Calculated properties

* iron adatom on copper (111): r²SCAN+rVV10 nearest-neighbor Cu distance at the lowest-energy site 2.39 angstrom, had at the global-minimum site (zero at the clean surface's outermost atom) 1.85 angstrom, q_Bader at the most stable adsorption site 0.36 e, magnitude of the adatom's Hirshfeld magnetic moment (spin only) at the lowest-energy site 3.40 μB, hcp−fcc hollow-site energy difference 0.008 eV